First-principles data

formula	space group	case	functional	remark	result
SnSiO4	P21	-	GGA-PBEsol	-	cell volume per atom 15 Å^3/atom
orthorhombic ZrTiGe2O8	Immm	Bi atom occupying a Ge lattice site, 1 of 6 replaced	PET-OMat-S (machine-learned potential)	-	ΔE_sub 2.6 eV
rhombohedral ordered InTe0.5Se0.5	R3m	sheet, 1 layer thick	MACE-MPA-0+D3(BJ) (machine-learned potential)	-	cleaving energy 0.3 J m⁻²
wurtzite copper(I) chloride	-	(10-10) facet, 13.2 Å slab	PET-OMAD-S+D3(BJ) (machine-learned potential)	doubtful: the cells may differ in a second way, such as a distortion that only some of them made, so their differences needn't come from the stated change	γ_surf 0.1 J m⁻²